DD-PBE0 on HSE06 geometries gives a Zn_In-Zn_In pair in bixbyite diindium trioxide (Ia-3) (charge -1, spin 1/2, on the In site with 6 O at a mean 2.18 Å and the In site with 6 O at a mean 2.19 Å, about C1 symmetry, nucleus: In with 6 O at 2.15 to 2.26 Å, 4.06 Å from the atom with the most spin) (remark: this charge is never the stable one; the isotropic part lacks core polarization) an isotropic hyperfine coupling constant a_iso for ¹¹⁵In of -43.6 MHz and an anisotropic ¹¹⁵In hyperfine interaction constant b (A∥ = a + 2b) of 0.88 MHz. PBEsol on HSE06 geometries predicts that a V_P-N_P pair in InP (indium monophosphide) (charge 0, spin 1/2, about C1 symmetry, nucleus: In with 1 N at 2.25 Å and 2 P at 2.64 Å, with the most spin) (remark: this charge is never the stable one; the isotropic part lacks core polarization) has an isotropic hyperfine coupling constant a_iso for ¹¹⁵In of 2932 MHz and an anisotropic ¹¹⁵In hyperfine interaction constant b (A∥ = a + 2b) of 61.8 MHz.